rhombohedral BiSc₂NaO₆ (space group R3) was studied in MACE-MPA-0 (machine-learned potential), where its bulk elastic modulus equals 118 GPa.

Within SevenNet-l3i5 (machine-learned potential), trigonal CuPdSb₂ (space group P3̄m1) is found to have a bulk elastic modulus of 92 GPa.

Within vdW-DF2, monoclinic VHfSe₄ (space group P2/m) is found to have a bulk elastic modulus of 29 GPa.

Within PBEsol, trigonal TiTa₄CN₄ (space group P3m1) is found to have a bulk elastic modulus of 327 GPa.

hexagonal Al₆PtGe₂ (space group P6̄2m) was studied in PET-OMAD-S (machine-learned potential), where its bulk elastic modulus equals 92 GPa.

Within PBEsol, tetragonal Ir₈MoCr (space group P4/m) is found to have a bulk elastic modulus of 337 GPa.

rhombohedral SiSb₂Te₄ (space group R3̄m) was studied in rev-vdW-DF2, where its bulk elastic modulus equals 37 GPa.

rhombohedral Al₂SrP₂ (space group R3̄m) was studied in PET-OMat-S (machine-learned potential), where its bulk elastic modulus equals 64 GPa.

orthorhombic AlPtMo₅Nb (space group Pmm2) was studied in PBEsol, where its bulk elastic modulus equals 253 GPa.

Within PET-MAD-S 1.6 (machine-learned potential), HgCd4Se5 (space group R3m) is found to have a bulk elastic modulus of 48 GPa.

In3GaN3Sb (space group Pmm2) was studied in PBEsol, where its bulk elastic modulus equals 94 GPa.

cubic NbHf₃CN₃ (space group Pm3̄m) was studied in SevenNet-l3i5 (machine-learned potential), where its bulk elastic modulus equals 271 GPa.

monoclinic Hf₃TeSe₂H₃I₃ (space group Cm) was studied in rVV10, where its bulk elastic modulus equals 39 GPa.

HfZr2GeC4 (space group P3m1) was studied in PBEsol, where its bulk elastic modulus equals 152 GPa.

Within optB88-vdW, tetragonal In₂SeI₄ (space group I4/mmm) is found to have a bulk elastic modulus of 14 GPa.

cubic SnZrBa₂O₆ (space group Fm3̄m) was studied in PBEsol, where its bulk elastic modulus equals 160 GPa.